Calculated properties

We ran binary-encounter-Bethe (BEB) theory on Hartree-Fock orbitals with an ωB97M-V threshold on gaseous SnH2(NMe2) (name: (dimethylamido)dihydridotin) (remark: not checked against measurements; its ionization threshold is unsure) and found that its maximum total EI cross section is 12.7 Å² and its energy of the electron-impact ionisation cross-section maximum is 67 eV.
When the reaction AsH3(g) → AsH2* + H* (dissociative adsorption; AsH2 goes to the Si adatom and H to the Si rest atom) at an adatom and the nearest rest atom (bare Si and bare Si) on clean (111) surface of silicon in its 2×2 adatom reconstruction (1.54 nm² supercell) is calculated with rev-vdW-DF2//r2SCAN+rVV10 (remark: r2SCAN+rVV10 missed its lab check on barriers), the forward reaction barrier from the adsorbed state is 0.06 eV, the transition-state energy relative to the separated reactants is -0.17 eV and the reverse reaction barrier is 1.71 eV.